Calculated properties

## a free-standing (010) film of 6 cation layers cut from antipolar orthorhombic (Pbca) ZrO2, indexed on a 10.1 × 5.3 × 5.1 Å cell, at +1.5% biaxial strain, bare
r2SCAN+rVV10 results
remark: not checked against measurements; it may have no barrier to the lower form; only metastable
σ_surf along the 5.16 Å cell vector (tension-positive convention): -2.07 N/m
τ⊥ (surface stress normal to the 5.16 Å cell edge, tension positive): -3.76 N/m
magnitude of the surface shear stress along the 5.16 Å cell edge: 0.01 N/m

## Rh-on-Rh(100) thermal ALD with the Rh(C₂H₄)₂(acac) half-cycle followed by the N₂H₄ half-cycle, doses: 10 Pa for 2 s then 100 Pa for 10 s, with 5 s purges, acac: acetylacetonate
a mean-field microkinetic model on optB88-vdW//rev-vdW-DF2 (worse than guessing on published processes) results
remark: this model missed its lab check; the model has no sink for the precursor's carbon, so any that stays limits growth; self-limited growth, with solid C favoured
net Rh gain per ALD cycle at a substrate temperature of 400 °C: 0.61 atoms/nm²